Computed values

1. the gas-phase abstraction Hf(N(CH3)2)4 + CH3 → Hf(CH3NCH2)(N(CH3)2)3 + CH4: PW6B95-D3(BJ)//ωB97X-D3(BJ) (remark: the same calculation in ωB97M-V missed its lab check on transition metals' reaction enthalpies) Δ_rH(298 K) -74.3 kJ/mol
2. h-BN, hydrogen in an interstitial position paired with boron-site magnesium, at the measured lattice, charge +1, spin 1/2, about C1 symmetry, nucleus: N with 2 B at 1.44 Å and 1 Mg at 2.00 Å, with the most spin: hybrid DFT (HSE06) isotropic ¹⁴N hfcc 34.1 MHz, nitrogen-14 anisotropic hyperfine parameter (A∥ − a)/2 29.8 MHz, C_Q(¹⁴N) 3.52 MHz, asymmetry of the EFG tensor 0.48, spin-up minus spin-down electron count in the atom's Voronoi cell 0.573 electrons, atomic s spin population ρ_s (PAW sphere) 0.020 electrons
3. one Sc atom on free-standing monolayer 1H-MoSe2 with O in place of one Se of the upper face, where it lands from above: r²SCAN+rVV10 (remark: this method missed its lab check) out-of-plane position relative to the sheet centre plane 2.39 angstrom
4. amorphous In-Ga-Zn oxide (In:Ga:Zn = 3:1:1), H atom (neighbours Zn at 1.64 Å (which has 4 O), In at 2.22 Å (5 O), In at 2.25 Å (5 O); nearest O at 2.40 and 2.48 Å) at an O vacancy with one H 2.9 Å away (charge -1; as H on metal; the missing O was bonded to 2 In, 1 Ga and 1 Zn; the metals nearest to the vacant site are Ga at 1.4 Å, In at 2.0 Å, In at 2.2 Å, Zn at 2.4 Å and Ga at 3.2 Å): DFT (r2SCAN) (remark: such values missed their lab check, which had only other elements; a learned potential made the glass; the structure isn't a minimum in HSE06; it may ionize in a larger cell; metals trap two of the electrons, and in HSE06 such forms are almost never as stable as charge +1) nuclear quadrupole coupling constant C_Q of ²H 0.053 MHz, asymmetry η_Q of the quadrupole coupling tensor 0.39
5. thermal ALD of Ir on Ir(111) from Ir(hfac)(CO)2, then O3, then H2, doses: 10 Pa for 2 s then 100 Pa for 10 s then 100 Pa for 10 s, with 5 s purges, hfac: hexafluoroacetylacetonate: a mean-field microkinetic model on optB88-vdW//rev-vdW-DF2 (worse than guessing on published processes) (remark: this model missed its lab check; the model has no sink for the precursor's carbon, so any that stays limits growth) T_min of the ALD window (scan range 50–400 °C) 150 °C
6. interstitial B at the Si-terminated NiSi2(111) ∥ Ta-terminated WC-prototype TaN(0001) coincidence interface, A = 0.88 nm² per solute, coincidence lattice of 7:12 surface meshes, azimuthal rotation 10.9°, TaN strained by -1% and -1%: DFT-PBEsol (remark: the same calculation in r2SCAN missed its lab check; an idealized interface, with no sites tried inside the TaN; the fracture surfaces are metastable; the conductor would break within itself first; a host atom has crossed to the other face) Rice-Wang change in cleavage work per impurity atom (negative when embrittling), impurity left on the NiSi2 side of the cleaved interface 0.30 eV
7. gaseous SiMeEt, name: ethyl(methyl)silicon: binary-encounter-Bethe (BEB) theory on G0W0 levels//ωB97X-D3(BJ) (remark: not checked against measurements) total ionisation cross section σ_ion for 70 eV electrons 13.4 Å², total ionisation cross section σ_ion for 100 eV electrons 12.7 Å², total ionisation cross section σ_ion for 200 eV electrons 9.65 Å², total ionisation cross section σ_ion for 500 eV electrons 5.47 Å², total ionisation cross section σ_ion for 1000 eV electrons 3.27 Å²
8. F-43m 3C-SiC with 1.56% Pb occupancy of the Si site (7.6×10²⁰ cm⁻³), periodically repeated neutral dopants, lattice constants fixed at the undoped r2SCAN values, no SOC: LAK on r²SCAN geometries (remark: not checked against measurements) valence-band shift ΔE_v relative to the undoped crystal, aligned at the host cores 0.059 eV, retained spectral weight at the valence band maximum (VBM) 82 %, fraction of the valence band edge state on lead 4.5 %, dopant-induced CB edge shift (host-core reference) 0.027 eV, conduction-band-edge spectral weight after doping 98 %, CBM weight on Pb 1.4 %